DFT results

Calculations on an isolated system of one neutral helium atom and one neutral zirconium atom (lowest-lying state found, central collision (b = 0), energy in the centre-of-mass frame) with scalar-relativistic ωB97M-V (remark: not checked against measurements) yield an internuclear separation at closest approach for E = 1 eV of 1.705 Å, an internuclear separation at closest approach for E = 3 eV of 1.447 Å, an internuclear separation at closest approach for E = 10 eV of 1.175 Å, an internuclear separation at closest approach for E = 30 eV of 0.912 Å, an internuclear separation at closest approach for E = 100 eV of 0.641 Å and an internuclear separation at closest approach for E = 300 eV of 0.4411 Å. Calculations on the reaction MoF6 → MoF6* (between the inhibitors) at a full inhibitor layer of butanethiol (bound by BuSH → C4H9S* + ½ H2; 5.6 per nm²), less one molecule per cell, on pristine TiN(100) (1.78 nm² periodic slab model) with rev-vdW-DF2//r2SCAN+rVV10 (remark: not checked against measurements; the inhibitors move aside, over an unknown barrier; the reference layer relaxed to a lower form) yield a final-state energy with products adsorbed, relative to reactants at infinite separation of -2.51 eV. Calculations on the Ir(C2H4)2(acac)/O3 thermal ALD process for Ir on Ir(111) (doses: 10 Pa for 2 s then 100 Pa for 10 s, with 5 s purges, acac: acetylacetonate) with a mean-field microkinetic model on optB88-vdW//rev-vdW-DF2 (worse than guessing on published processes) (remark: this model missed its lab check; the model has no sink for the precursor's carbon, so any that stays limits growth; no sign that the precursor is stable; saturation is unsure, as dense layers rebuild the surface; near this end, the outcome rests on a by-product's vapour pressure, which is very unsure) yield an upper temperature limit of the ALD window (scanned from 50 to 400 °C) of 350 °C. Calculations on SiPh(OMe)3 adsorbed on bare Cu(111) (adsorbed without dissociation, 0.67/nm²) with r2SCAN+rVV10 (remark: this method missed its lab check) yield a ΔE_ads (negative means binding) of -1.49 eV. Calculations on an isolated system of one neutral lithium atom and one neutral silver atom (Φ = V/V_C, with V_C the bare-nucleus Coulomb repulsion, lowest electronic state found) with scalar-relativistic r2SCAN (remark: not checked against measurements) yield an interatomic screening function at 0.1 Å separation of 0.467, an interatomic screening function at 0.125 Å separation of 0.402, an interatomic screening function at 0.15 Å separation of 0.350, an interatomic screening function at 0.2 Å separation of 0.276, an interatomic screening function at 0.25 Å separation of 0.223 and an interatomic screening function at 0.3 Å separation of 0.180. Calculations on a substitutional Cl dopant in t-tellurium (chemical potentials referenced to the elemental phases) with HSE06 (remark: an unsure finite-size correction; not checked against measurements) yield a formation energy with the Fermi level at midgap of 0.06 eV, a most stable charge state with the Fermi level at midgap of 1 e, a formation energy E_f of the defect with charge +1 for a Fermi level at the top of the valence band of -0.31 eV, a formation energy E_f of the defect with charge 0 for a Fermi level at the top of the valence band of 0.07 eV and a formation energy E_f of the defect with charge -1 for a Fermi level at the top of the valence band of 0.53 eV. With ωB97M-V//r2SCAN+rVV10, we obtain for Ti(OiPr)4 adsorbed on a free monolayer of MoS2, with one top S in 16 missing (adsorbed without dissociation, 0.72/nm²) (remark: not checked against measurements) a ΔE_ads (negative means binding) of -1.32 eV. Calculations on a Rh-on-Al substitution in RuAl (ruthenium aluminide) (Pm-3m, no. 221) with RPBE (remark: not checked against measurements) yield a ΔE_f relative to the most stable Rh site (Ru-rich limit set by E_f = 0 for a native defect) of 1.04 eV, a ΔE_f relative to the most stable Rh site (Al-rich limit set by E_f = 0 for a native defect) of 3.12 eV and a relative formation energy of Rh (most stable site = 0) at chemical potentials midway between the two limits of 2.08 eV. With scalar-relativistic LDA, we obtain for an isolated system of one neutral potassium atom and one neutral scandium atom (state: lowest found, energy reference: free atoms) (remark: not checked against measurements) an interatomic potential at 0.2 Å of 7739.0 eV, an interatomic potential at 0.25 Å of 4967.2 eV, an interatomic potential at 0.3 Å of 3276.7 eV, an interatomic potential at 0.35 Å of 2244.3 eV, an interatomic potential at 0.4 Å of 1593.5 eV and an interatomic potential at 0.45 Å of 1161.7 eV. With rev-vdW-DF2 with HSE06 band edges, we obtain for Ti at an interstitial site in trigonal yttrium oxyfluoride (chemical potentials referenced to the elemental phases) (remark: a lower state may be missing; not checked against measurements) a formation energy with the Fermi level at midgap of 1.68 eV and a most stable charge state with the Fermi level at midgap of 2 e. Calculations on the gas-phase dissociation GeCl2(thf) → GeCl2 + THF (thf: tetrahydrofuran) with B2GP-PLYP-D3(BJ)//ωB97X-D3(BJ) (remark: not checked against measurements) yield a bond cleavage energy at 0 K of 0.87 eV. With r2SCAN+rVV10, we obtain for hexafluoroacetylacetone (enol) adsorbed on β-Si3N4(0001) with 6.0 F and 6.0 NH per nm² (coverage 0.67 per nm², intact) (remark: not checked against measurements) a ΔE_ads (negative means binding) of -0.64 eV. With RPBE, we obtain for a Ta-on-Si substitution in TiSi2 (titanium disilicide) (Fddd, no. 70) (a < b < c axis setting) (remark: not checked against measurements) a ΔE_f relative to the most stable Ta site (Ti-rich limit set by E_f = 0 for a native defect) of 0.53 eV, a ΔE_f relative to the most stable Ta site (Si-rich limit set by E_f = 0 for a native defect) of 5.58 eV and a relative formation energy of Ta (most stable site = 0) at chemical potentials midway between the two limits of 3.05 eV. Calculations on Ni on B's site in cubic BAs (F-43m) (with the pure elements as reservoirs) with HSE06 (remark: a hybrid suits this metal reservoir poorly; not checked against measurements) yield a formation energy with the Fermi level at midgap of 1.76 eV, a most stable charge state with the Fermi level at midgap of -1 e, a formation energy E_f of the defect with charge +1 for a Fermi level at the top of the valence band of 1.93 eV, a formation energy E_f of the defect with charge 0 for a Fermi level at the top of the valence band of 2.06 eV, a formation energy E_f of the defect with charge -1 for a Fermi level at the top of the valence band of 2.68 eV and a formation energy E_f of the defect with charge -2 for a Fermi level at the top of the valence band of 4.43 eV. With r2SCAN+rVV10, we obtain for the added Rh atom (originally bonded to 3 Rh) carrying 2 hfac on Rh(111) with a single adatom (in-plane supercell area: 1.55 nm2) (remark: crowded by its periodic images; its electronic state is in doubt; r2SCAN+rVV10's magnetism here may be an artefact) a Bader charge of the Rh atom of 0.92 e, a total Bader charge of the ligands of -2.59 e, an outward relaxation of the Rh atom of 0.25 Å, a shortest rhodium–surface bond length of 2.61 Å and a remaining surface coordination of the Rh atom, ligands excluded of 2. With ωB97M-V//ωB97X-D3(BJ), we obtain for gaseous ZnEt(SMe) (name: ethyl(methanethiolato)zinc) (remark: not checked against measurements) a VIE of 8.64 eV, an IE_ad of 8.46 eV, an adiabatic electron affinity EA_ad of 0.01 eV and a VDE of the anion of 0.94 eV. Calculations on WF6 on bare θ-TaN(0001) with an Ta outermost layer (adsorbed without dissociation, 1.12/nm²) with r2SCAN+rVV10 (remark: this method missed its lab check; the surface is metastable, as it has a lower form; at best metastable, as a reacted form is lower in r2SCAN+rVV10) yield a ΔE_ads (negative means binding) of -3.00 eV. With PBE0-D3(BJ)/SMD//B3LYP-D4 with no outer waters, we obtain for coordination of the CH2N5⁻ anion to [Co(CH2N5)(H2O)5]⁺ in water to yield neutral [Co(CH2N5)2(H2O)4] and release one H2O (ligand, in any protonation state: 5-aminotetrazolate) (remark: the same calculation in ωB97M-V/SMD missed its lab check; the method's mean absolute error on like measurements is 8.8 log units) a lg K for complex formation at 25 °C of 5.5. With optB88-vdW//rev-vdW-DF2, we obtain for the H-transfer step from adsorbed BH2I to the Mo(111) surface, BH2I* → BHI* + H* (remark: the same calculation in rev-vdW-DF2 missed its lab check; the path may rise further; only an estimate, as no saddle converged; a reactant or product has no intact minimum; further bonds break past the saddle) a transition-state energy referenced to the vapor-phase reactant of -0.65 eV. With B2GP-PLYP-D3(BJ)//ωB97X-D3(BJ), we obtain for the gas-phase dissociative ionization e⁻ + GeH3(OiPr) → GeH2(OiPr) + H⁺ + 2 e⁻ (remark: not checked against measurements) an E_th (thermochemical, 0 K) of 17.00 eV. Calculations on inward H diffusion at Ru(10-10) (hydrogen coverage 1.4 nm⁻², from the most favorable site at most 2.15 Å beneath the surface to the most favorable one 2.15–4.3 Å beneath it, neglecting quantum tunneling) with BEEF-vdW + harmonic transition-state theory on rescaled rev-vdW-DF2 geometries and vibrations yield a log₁₀ rate constant (s⁻¹) at 200 °C of 6.1, a log₁₀ rate constant (s⁻¹) at 300 °C of 7.4 and a log₁₀ rate constant (s⁻¹) at 400 °C of 8.2. With ωB97M-V//ωB97X-D3(BJ), we obtain for the formation of Cl⁻ and neutral CoCl(py) by DEA to CoCl2(py) in the gas phase (py: pyridine) (remark: not checked against measurements) an E_th (thermochemical, 0 K) of 0.19 eV. With HSE06 on r2SCAN+rVV10 geometries, we obtain for anatase TiO2 with 2 Y for Ti and 1 O vacancy in 8 formula units (lowest arrangement found, stress-free, space group P1) (remark: not checked against measurements; the anatase cell is probably only metastable; the anatase cell is partly reconstructed) a theoretical band gap of 4.47 eV. With a collision-limit estimate on PBE0-D3(BJ), we obtain for the gas-phase reaction AlH2(nPr) → AlH2 + nPr (remark: not checked against measurements) a maximum possible log10 k∞ at 200 °C, k∞ in s⁻¹ of -15.4, a maximum possible log10 k∞ at 300 °C, k∞ in s⁻¹ of -9.5 and a maximum possible log10 k∞ at 400 °C, k∞ in s⁻¹ of -5.3.